First-principles data

crystal	symmetry	theory	remark	ħω_p of the lowest plasmon (most conductive polarisation or polarisation average) [eV]
rhombohedral Ta$_2$Cr$_2$C$_3$	R-3m	r²SCAN, for the best-conducting or the mean polarisation	above a zero of ε1 at 0.19 eV that is too damped to count	11.75
ScPtSn	P-62c	r²SCAN, for the best-conducting or the mean polarisation	above a zero of ε1 at 0.73 eV that is too damped to count	11.59
TiIr3Al2	P-3m1	r²SCAN, for the best-conducting or the mean polarisation	above a zero of ε1 at 0.61 eV that is too damped to count	20.79
PrCu2Si2	I4/mmm	r²SCAN+rVV10, for the best-conducting or the mean polarisation	above a zero of ε1 at 1.12 eV that is too damped to count	15.47
Nb5Si3	P63/mcm	r²SCAN, for the best-conducting or the mean polarisation	above a zero of ε1 at 0.37 eV that is too damped to count	20.03
orthorhombic Nb$_3$C$_2$	Fddd	r²SCAN, for the best-conducting or the mean polarisation	above a zero of ε1 at 0.94 eV that is too damped to count	22.05
rhombohedral Sc$_8$C$_3$N	R-3m	r²SCAN, for the best-conducting or the mean polarisation	above a zero of ε1 at 0.88 eV that is too damped to count	12.61
monoclinic Y$_4$CI$_5$	C2/m	r²SCAN, for the best-conducting or the mean polarisation	-	0.87
orthorhombic ScPtGe	Pnma	r²SCAN, for the best-conducting or the mean polarisation	above a zero of ε1 at 1.56 eV that is too damped to count	16.86
cubic Y$_3$Te$_3$S	I4$_1$32	r²SCAN, for the best-conducting or the mean polarisation	above a zero of ε1 at 1.08 eV that is too damped to count	16.40
orthorhombic Zr$_2$Ni$_2$Cu	Immm	r²SCAN, for the best-conducting or the mean polarisation	above a zero of ε1 at 2.04 eV that is too damped to count	14.96
Zr5Te4	I4/m	r²SCAN, for the best-conducting or the mean polarisation	above a zero of ε1 at 1.25 eV that is too damped to count	17.90
tetragonal BiU$_2$N$_2$	I4/mmm	r²SCAN, for the best-conducting or the mean polarisation	above a zero of ε1 at 0.44 eV that is too damped to count	16.38
Sr2Au3Bi	Fmmm	r²SCAN, for the best-conducting or the mean polarisation	above a zero of ε1 at 0.55 eV that is too damped to count	9.09
monoclinic Ca$_3$Pt$_4$Zn$_7$	C2/m	r²SCAN, for the best-conducting or the mean polarisation	above a zero of ε1 at 7.03 eV that is too damped to count	11.95
CrB-type YGe	-	r²SCAN, for the best-conducting or the mean polarisation	above a zero of ε1 at 1.38 eV that is too damped to count	15.13